{"compound": "tetragonal CoPt₇", "space_group": "I4/mmm, no. 139", "method": "PET-OMat-S (machine-learned potential)", "C44 [GPa]": 84.11, "Poisson's ratio (Voigt–Reuss–Hill average)": 0.364, "polycrystalline longitudinal sound velocity [km s⁻¹]": 3.984, "polycrystalline shear wave velocity [km s⁻¹]": 1.844, "Debye temperature from elastic constants [K]": 250.0}